Simulation summary

Q: What does r2SCAN+rVV10 give for Br adsorbed on clean Ru(10-10), coverage 6.5 nm⁻² (0.92 nm² supercell) (remark: r2SCAN+rVV10's magnetism here may be an artefact; this method missed its lab check on level shifts)?
A: The work function is 4.74 eV and the change in surface work function compared with the surface before modification is -0.12 eV.